Calculated properties

Ge(111), with one Cl on each top Ge atom, recoil ejection of GeCl from the surface, kick along the outward normal to the group GeCl as a whole, which has 3 Ge-Ge bonds to the surface and whose Ge lies 2.16 Å below the highest atom, 1.25 nm² cell at 0 K, one trajectory after a recoil of 5.81 eV by r²SCAN molecular dynamics -> GeCl restoring force (t = 16.56 fs) 2.49 eV/Å, GeCl restoring force (t = 34.95 fs) 3.27 eV/Å, GeCl restoring force (t = 56.76 fs) 1.59 eV/Å, GeCl restoring force (t = 82.99 fs) 0.72 eV/Å, GeCl restoring force (t = 114.25 fs) 0.57 eV/Å, GeCl restoring force (t = 145.51 fs) 0.57 eV/Å